First-principles data

Formula & Symmetry & Case & Functional & Remark & Result \\
\hline
InN & P63mc & interstitial Na at the I2 stacking fault on (0001), charge +1 & r²SCAN & - & Bader charge of Na (on the lowest site in the fault) 0.78 e; distance from Na to its nearest atom (on the lowest site in the fault) 2.162 Å; Bader charge of Na (far from the fault) 0.80 e; distance from Na to its nearest atom (far from the fault) 2.282 Å \\
lone Na atom on unsupported monolayer 1H-MoS$_{2}$ with one S vacancy on the upper face, under 2% in-plane biaxial tension & - & adsorbed from below & r2SCAN+rVV10 & - & Bader charge of Na 0.91 e; Hirshfeld moment of Na 0.00 μB; net spin moment 1 μB; shortest Na-S distance 2.74 Å \\
Na on Ta's site in amorphous Ru37Ta37N26 & - & mean over sites & r²SCAN & a learned potential made the glass & Bader charge of Na 0.82 e; Bader volume of Na 7.8 Å³; magnetic moment of Na 0.0 μB; distance from Na to its nearest atom 2.20 Å \\
an extra Na atom in amorphous SrTiO3 & - & charge +1, mean over cells & r²SCAN & a learned potential made the glass & Bader charge of Na (at the start of migration) 0.88 e; net spin moment (at the start of migration) 0 μB; distance from Na to its nearest atom (at the start of migration) 2.29 Å; strain energy of the glass (at the start of migration) 0.78 eV \\
an extra Na atom in amorphous TiO2 & - & charge +1, mean over cells' lowest sites & r²SCAN & a learned potential made the glass & Bader charge of Na 0.89 e; net spin moment 0 μB \\
one Na atom on suspended single-layer 1H-WS$_{2}$ with a vacancy cluster of one W plus three nearest-neighbour S atoms, cut from the top face & - & adsorbed from below & r2SCAN+rVV10 & - & Bader charge of Na 0.89 e; Hirshfeld moment of Na 0.01 μB; net spin moment 1 μB; shortest Na-S distance 2.86 Å; shortest Na-W distance 3.35 Å \\
one Na atom on free-standing monolayer h-BN with a 21.8° tilt boundary of pentagons and heptagons, with B-B bonds & - & where it lands from below & r2SCAN+rVV10 & - & Bader charge of Na 0.13 e; Hirshfeld moment of Na 0.79 μB; net spin moment 1 μB; shortest Na-B distance 3.90 Å \\
HfN & Fm$\bar{3}$m & vacancy-assisted Na migration, substitutional on the Hf site, paired with V_Hf & r²SCAN & - & Bader charge of Na (in the lowest state) 0.82 e; magnetic moment of Na (in the lowest state) 0.0 μB; relaxation volume (in the lowest state) -2.7 Å³; shortest Na-N distance (in the lowest state) 2.33 Å \\
Si & Fd-3m & interstitial Na at the intrinsic stacking fault on (111), charge +1 & r2SCAN (VASP) & - & Bader charge of Na (on the lowest site in the fault) 0.8 e; shortest Na-Si distance (on the lowest site in the fault) 2.629 Å; Bader charge of Na (far from the fault) 0.8 e; shortest Na-Si distance (far from the fault) 2.499 Å \\
isolated Na atom on free-standing Stone-Wales-defected graphene & - & at the site where it adsorbs & r2SCAN+rVV10 & - & Bader charge of Na 0.92 e; shortest Na-C distance 2.56 Å \\
an extra Na atom in organosilicate glass (SiCOH) with CH2 as a quarter of its bridges & - & charge +1, mean over cells' lowest sites & r²SCAN & the glass is a bond-switching model & Bader charge of Na 0.92 e; net spin moment 0 μB \\
Na atom inserted into amorphous Si$_{2}$N$_{2}$O & - & charge state +1, averaged over cells & r²SCAN & a learned potential made the glass & Bader charge of Na (at the transition state of migration) 0.86 e; net spin moment (at the transition state of migration) 0 μB; distance from Na to its nearest atom (at the transition state of migration) 2.10 Å; strain energy of the glass (at the transition state of migration) 1.07 eV \\